First-principles data

According to binary-encounter-Bethe (BEB) theory on G0W0 levels//ωB97X-D3(BJ), gaseous AlMe2(CH2tBu) (name: dimethyl(neopentyl)aluminium) (remark: not checked against measurements) has a 70 eV total electron ionisation (EI) cross-section of 24.9 Å², a 100 eV total electron ionisation (EI) cross-section of 23.8 Å², a 200 eV total electron ionisation (EI) cross-section of 18.4 Å², a 500 eV total electron ionisation (EI) cross-section of 10.6 Å² and a 1000 eV total electron ionisation (EI) cross-section of 6.35 Å². According to transition-state theory on r2SCAN+rVV10, the reaction As(CH3)3(g) → As(CH3)2* + CH3* (dissociative adsorption; As(CH3)2 goes to the P atom and CH3 to the Ga atom) at two bonded surface atoms (bare Ga and bare P) on clean GaP(110) surface (slab area 1.25 nm² per cell) (remark: this method missed its lab check on barriers; a higher saddle may lie on the way) has a log_10 r for barrier crossing from the gas phase (r in s⁻¹ per unoccupied site, p = 1 Torr, T = 400 °C) of -8.3, a log_10 r for barrier crossing from the gas phase (r in s⁻¹ per unoccupied site, p = 1 Torr, T = 550 °C) of -6.5, a log_10 r for barrier crossing from the gas phase (r in s⁻¹ per unoccupied site, p = 1 Torr, T = 700 °C) of -5.1, a log10(k/s⁻¹) from the adsorbed state at 400 °C of -5.6, a log10(k/s⁻¹) from the adsorbed state at 550 °C of -2.2 and a log10(k/s⁻¹) from the adsorbed state at 700 °C of 0.2.